orthorhombic Cs2Te2 in Pbam / r²SCAN+rVV10 / rate of change of the top mode's frequency with pressure 3.3 cm-1/GPa / Grueneisen coefficient of the highest-lying vibrational mode 0.30 / minimum Grüneisen coefficient of vibrational modes with wavenumbers of at least 50 cm-1 0.3 / incompressibility 16 GPa